DFT results

| Crystal | Case | Theory | Remark | Size of the quadrupole coupling C_Q of ¹⁷O (mean over 24 sites) [MHz] | Size of the quadrupole coupling C_Q of ¹⁷O (lowest of 24 sites) [MHz] | Size of the quadrupole coupling C_Q of ¹⁷O (highest of 24 sites) [MHz] | Scatter (1σ) of the size of the quadrupole coupling C_Q of ¹⁷O (over 24 sites) [MHz] |
|---|---|---|---|---|---|---|---|
| a-InGaZnO4 at a low density of 4.75 g/cm³ | O atom (of those within 4 Å) whose 1s level changes most at an O vacancy holding one H (charge +1) | HSE06 on r2SCAN geometries | such values missed their lab check; a learned potential made the glass; some sites include a lasting rearrangement of the glass | 4.23 | 1.82 | 6.10 | 1.48 |